DFT results

crystal, symmetry, theory, remark, formation energy [eV per atom], expt.
B4 Mg1 Si1, P6/mmm, GGA-PBEsol, -, 0.13, -
Cs1 Na1 Po1, P4/nmm, PET-MAD-S 1.6 (machine-learned potential), -, -1.11, -
RbCoS2, R-3m, HSE, doubtful: it includes the strain energy of another functional's geometry, -0.69, -
Au2 Fe4 Pt1, Cmmm, MS-B86bl, doubtful: it includes the strain energy of another functional's geometry, -0.03, -
C12H24N2S2, P-1, optB86b-vdW, doubtful: it includes the strain energy of another functional's geometry, -0.15, -
Ge10 S1 Se1 Te8, C2/m, PET-OMat-S (machine-learned potential), -, -0.08, -
O7 Sr2 Ta2, Cmcm, WC, doubtful: it includes the strain energy of another functional's geometry, -3.27, -
Cu6 Hf1 Mg3 Ti2, Cmmm, r²SCAN, -, -0.08, -
Bi2 Mg4 P2 Pb1, P4/mmm, r²SCAN, -, -0.26, -
Fe1 Ru2, P2_1/m, PET-OMat-S (machine-learned potential), -, 0.15, -
Co1 Ru2 W1, Pmm2, LDA, doubtful: it includes the strain energy of another functional's geometry, -0.04, -
Mn1 Ni4 Pt1 Ru2, P4/mmm, r²SCAN, doubtful, 0.06, -
Au2 La1 Li2, I4/mmm, AM05, -, -0.52, -
Au1 Pt3, Pm-3m, MACE-MPA-0 (machine-learned potential), -, 0.07, -
Au3 Cu1 Sn3, R-3, HSE, -, -0.03, -
Hg1 Pb1 Se2, R-3m, GGA-PBEsol, -, -0.31, -
Co4Pt5, I4/mmm, r²SCAN, -, -0.12, -
Co4 Ga2 Ni1 Rh1, R-3m, SevenNet-l3i5 (machine-learned potential), -, -0.09, -
Sc2HfZr3Al6, P1, r²SCAN, -, -0.47, -
Cu1 F6 K1 Na1 Rb1, F-43m, r²SCAN, -, -2.61, -
Ir1 Rh3 Zr2, R-3m, PET-OMat-S (machine-learned potential), -, -0.64, -
Ni1 Pt5, Cmmm, LAK, doubtful: it includes the strain energy of another functional's geometry, -0.08, -
Ba1 Ca1 Mn1 O4, I4mm, MS-PBEl, doubtful: it includes the strain energy of another functional's geometry, -2.43, -
Ag2 Hg1 Se1 Si1 Te3, P1, TPSS, doubtful: it includes the strain energy of another functional's geometry, -0.04, -
Rb2In2PbSn, P4mm, HSE, doubtful: it includes the strain energy of another functional's geometry, -0.24, -
CsCl-type BaO, Pm-3m, r²SCAN, -, -2.48, BaO (Fm-3m): formation enthalpy = -548 kJ/mol (298.15 K)
Ag3 Si1 Te4, Pmn2_1, GGA-PBEsol, -, -0.02, -
B2 C2 La3 O2, C2/m, TM, -, -1.41, -
Sr2OPo, P4/nmm, r²SCAN, -, -2.40, -
O1 Si1 Zn3, Imma, LDA, doubtful: it includes the strain energy of another functional's geometry, -0.26, -
Ni1 Pt6 Ru1, P4/mmm, r²SCAN, doubtful, -0.03, -
YNbO4, P-4m2, WC, doubtful: it includes the strain energy of another functional's geometry, -3.13, -